Calculated properties

Task: estimate the DFT-PBEsol result for an Al3Pt2Si(111) slab (space group Pn-3m).
Answer: work function 4.48 eV

Task: estimate the DFT-r2SCAN result for an AlCo4Fe2Ge(0001) slab (space group R-3m).
Answer: work function 4.76 eV

Q: What does r²SCAN+rVV10 give for a (100)-oriented surface of FeTe2 (iron ditelluride) (space group C2/m)?
A: The work function is 5.31 eV.

Task: estimate the r²SCAN+rVV10 result for a PbCdAs8(10-1) slab (space group P-1).
Answer: work function 4.85 eV

Task: estimate the DFT-r2SCAN result for an Ag2Pm3(111) slab (space group P4/mmm).
Answer: work function 2.97 eV

Q: What does DFT-r2SCAN give for a SnNbMn2(331) slab (space group Fm-3m)?
A: The work function is 4.37 eV.

Task: estimate the DFT-r2SCAN result for a Mn3V3C4(201) slab (space group C2/m).
Answer: work function 4.29 eV

Q: What does DFT-r2SCAN give for a NiScSi2(001) slab (space group Cmcm) (spin polarization neglected)?
A: The work function is 4.44 eV.

Task: estimate the DFT-r2SCAN result for a Mo4W3Nb2(01-16) slab (space group P-3m1).
Answer: work function 4.00 eV

Q: What does DFT-r2SCAN give for a VAl2O4(110) slab (space group P4_122)?
A: The work function is 4.59 eV.

Q: What does DFT-PBEsol give for a CoLuC(110) slab (space group P2_1/c) (spin polarization neglected)?
A: The work function is 3.03 eV.

Q: What does DFT-r2SCAN give for the (100) surface of LuNi4Sn2 (space group I4/mcm) (no spin)?
A: The work function is 3.96 eV.